Calculated properties

We ran r2SCAN+rVV10 on initially bare tetragonal SrTiO3(001), TiO2-ended, after replacing 7.4 O per nm² by 2 Cl each (1.21 nm² cell) (remark: a rebuilt layer, which a real surface needn't reach) and found that its surface-modification-induced change in vacuum level relative to the electrostatic potential at the slab center is 1.19 eV.